{"compound": "Y4SnPS2", "space_group": "P2/m", "method": "r2SCAN", "perceptual lightness L*": 63, "a*": 2, "b* value": -2, "chroma C*": 3}